Calculated properties

With DFT (PBEsol), we obtain for the (010) surface of TiSi2-type Al2Ru (12.0 Å thick layer) a work function Φ of 4.8 eV.